Simulation summary

At the PET-OMat-S (machine-learned potential) level, Zn4RhNi (space group I4/mmm) shows an average volume per atom of 16.3 A^3/atom. At the SCAN+rVV10 level, CuInGeTe3Se (space group P1) shows a computed E_g (direct) of 0.536 eV. According to HISS, GeS2 (germanium disulfide) (space group I-42d, #122) (+2.4% biaxial strain in the (110) plane) has a computed E_g (direct) of 4.518 eV, an E_strain of 4.240 meV atom⁻¹ and a mean in-plane stress (negative in compression) of 1.169 GPa. According to DFT (PBEsol), Hg3ZnSTe3 (space group R3m, #160) (remark: without LO-TO splitting) has a highest Γ-point phonon frequency of 270 cm-1. At the HSE03 level, Cu3Zn2Al (space group Cmmm, #65) shows a lowest optical phonon frequency at Γ (imaginary shown as negative) of 49.55 cm-1. At the r²SCAN+rVV10 level, Co4PtNi (space group P6/mmm, #191) shows a formation energy from the elements of -0.05 eV atom⁻¹. According to MACE-MPA-0 (machine-learned potential), Ca3NiAl3Si2 (space group P-62m, #189) has an isotropic shear modulus μ (Hill approximation) of 51.39 GPa, a polycrystalline Young's modulus (Hill) of 123.7 GPa, an elastic constant C11 of 123.5 GPa, an elastic constant C12 of 38.88 GPa, an elastic constant C13 of 40.31 GPa and an elastic constant C33 of 142.2 GPa. At the HSE06 hybrid DFT level, RbBa2O6At (space group R-3, #148) (remark: without LO-TO splitting) shows a highest Γ-point phonon frequency of 669 cm-1.